Computed values

| Formula | Symmetry | Case | Functional | Remark | Effective mass of electrons [m₀] |
|---|---|---|---|---|---|
| ordered Mg0.125Zn0.875S | No. 156 | +2% biaxial strain in the (0001) plane | PBE | - | 0.18 |
| SnSi2O6 | No. 21 | on the lattice of GeSi2O6 | PBE | - | 0.64 |
| stannite-type GaZn2CuS4 | - | +1% uniaxial strain along [001] | PBE+D3(BJ) | - | 0.16 |
| SnPbCs2I6 | No. 26 | +1.5% biaxial strain in the (001) plane, other dimensions held | PBE | - | 0.51 |
| GaTe | - | sheet, +1.5% uniaxial strain in its plane, at right angles to a shortest lattice vector | PBE | - | 0.29 |
| Sr2HfTiO6 | Amm2 | -2% biaxial strain in the (001) plane | LDA | doubtful | 2.07 |
| Sr2OBr2 | Cmmm | - | PBE | - | 0.33 |
| ordered Mg0.25Cd0.75Se | No. 38 | +3% uniaxial strain along [100], other dimensions held | revPBE | - | 0.09 |